First-principles data

MnFe₂Co, film, in (11-20) orientation,, about 7 Å thick, with Re for the outermost Mn by MS-B86bl (remark: doubtful) → work function 4.1 eV
RuRhAl2 (Fm-3m), (110) surface, 4.2 Å film by PBEsol → work function 4.8 eV
RuIrCo₃, film, in (010) orientation,, about 7 Å thick (on the ordered crystal's own axes), with Mn for the outermost Co by PBEsol (remark: doubtful) → work function 4.6 eV
LaY4Au5, (110) film, about 10 Å thick, with Ag for the outermost Au by PBEsol → work function 3.3 eV